We ran DFT-PBEsol on PdPtAuZn (I4/mmm) and found that its ΔH$_f$ is -0.32 eV per atom.
When Ag2UF8 (I4/mmm) is calculated with DFT (r2SCAN), the ΔH$_f$ is -2.65 eV per atom.
We ran DFT (LDA) on InGeS3 (P-31m) and found that its ΔH$_f$ is -0.53 eV per atom.
When Rb2TeCl4Br2 (I4/mmm) is calculated with DFT (LDA) (remark: doubtful: it includes the strain energy of another functional's geometry), the ΔH$_f$ is -1.52 eV per atom.